crystal	system	method	remark	result
oxidative-addition intermediate for Rh(CH2CHCH2)(CO)2(g) + H2(g) → RhH2(CH2CHCH2)(CO)2(g)	singlet, with both the old and the new bonds	ωB97X-D3(BJ)	-	ΔS with respect to the free reactants at 298 K and 1 bar -109.3 J/(mol K); Hirshfeld charge of the first reactant fragment 0.01 e
an intermediate of the gas-phase ligand exchange Pt(MeCp)(CH3)3 + AlCl3 → Pt(CH3)3Cl + Al(MeCp)Cl2	singlet, with both the old and the new bonds	ωB97X-D3(BJ)	-	ΔS with respect to the free reactants at 298 K and 1 bar -197.6 J/(mol K); bond length d_Pt–Cl of the additional bond between the two reacting species 2.60 Å; Pt–Cl Mayer BO (additional inter-reactant bond) 0.26; Hirshfeld charge of the first reactant fragment 0.17 e
intermediate in the gas-phase ligand-exchange reaction ZrCl4 + AlH(CH3)2 → ZrHCl3 + Al(CH3)2Cl	singlet, with both the old and the new bonds	ωB97X-D3(BJ)	-	ΔS with respect to the free reactants at 298 K and 1 bar -174.4 J/(mol K); bond length d_Zr–Al of the additional bond between the two reacting species 2.76 Å; Zr–Al Mayer BO (additional inter-reactant bond) 0.26; bond length d_Zr–C of the additional bond between the two reacting species 2.64 Å; Zr–C Mayer BO (additional inter-reactant bond) 0.33; Hirshfeld charge of the first reactant fragment -0.13 e
reactant complex (RC) for SiCl3(CH2CH2CH3) + Si(OCH3)(OSiH3)3 → SiCl2(OCH3)(CH2CH2CH3) + SiCl(OSiH3)3 in the gas phase	singlet; second reactant: a molecular model of a methoxy group; surface modeled: silica	ωB97X-D3(BJ)	-	ΔS with respect to the free reactants at 298 K and 1 bar -202.8 J/(mol K); Hirshfeld charge of the first reactant fragment 0.09 e
the reactant complex of the gas-phase reaction MoO2Br2 + Si(OH)(OSiH3)3 → MoO2(OH)Br + SiBr(OSiH3)3	singlet; second reactant: a molecular model of a lone silanol; surface modeled: silica	ωB97X-D3(BJ)	-	ΔS with respect to the free reactants at 298 K and 1 bar -200.7 J/(mol K); Hirshfeld charge of the first reactant fragment -0.02 e
product complex of the gas-phase protolysis NiCp2 + HCl → NiCpCl + CpH	triplet	ωB97X-D3(BJ)	-	ΔS with respect to the free reactants at 298 K and 1 bar -106.5 J/(mol K); Hirshfeld charge of the first reactant fragment 0.30 e; net unpaired spin population on the atoms from the first reactant 1.89
reactant complex of the gas-phase ligand exchange Ir(acac)(CO)2 + BH3 → IrH(CO)2 + BH2OC(CH3)(CHC(CH3)(O))	singlet; acac: acetylacetonate	ωB97X-D3(BJ)	-	ΔS with respect to the free reactants at 298 K and 1 bar -133.8 J/(mol K); bond length d_Ir–B of the additional bond between the two reacting species 2.35 Å; Ir–B Mayer BO (additional inter-reactant bond) 0.47; Hirshfeld charge of the first reactant fragment 0.35 e
pre-reaction complex of the gas-phase insertion NbI5 + SiH2 → Nb(SiH2I)I4	singlet	ωB97X-D3(BJ)	-	ΔS with respect to the free reactants at 298 K and 1 bar -157.3 J/(mol K); bond length d_Nb–H of the additional bond between the two reacting species 1.92 Å; Nb–H Mayer BO (additional inter-reactant bond) 0.43; Hirshfeld charge of the first reactant fragment 0.13 e
the reactant complex of the gas-phase ligand exchange RhCl3 + Al(C2H5)3 → Rh(C2H5)Cl2 + Al(C2H5)2Cl	singlet	ωB97X-D3(BJ)	a ground state's spin is unsure	ΔS with respect to the free reactants at 298 K and 1 bar -206.7 J/(mol K)
intermediate in the gas-phase ligand-exchange reaction CrO2Cl2 + BH3 → CrH(O)2Cl + BH2Cl	singlet, with both the old and the new bonds	ωB97X-D3(BJ)	-	ΔS with respect to the free reactants at 298 K and 1 bar -143.8 J/(mol K); bond length d_Cr–B of the additional bond between the two reacting species 2.49 Å; Cr–B Mayer BO (additional inter-reactant bond) 0.26; Hirshfeld charge of the first reactant fragment 0.12 e
reactant complex of the gas-phase ligand exchange Cu(iPr-amd) + SiH2Cl2 → CuCl + SiH2ClN(C(CH3)(NCH(CH3)2))(CH(CH3)2)	singlet; iPr-amd: N,N'-diisopropylacetamidinate	ωB97X-D3(BJ)	-	ΔS with respect to the free reactants at 298 K and 1 bar -177.1 J/(mol K); bond length d_Cu–Si of the additional bond between the two reacting species 2.29 Å; Cu–Si Mayer BO (additional inter-reactant bond) 0.61; bond length d_Cu–H of the additional bond between the two reacting species 1.54 Å; Cu–H Mayer BO (additional inter-reactant bond) 0.44; Hirshfeld charge of the first reactant fragment 0.08 e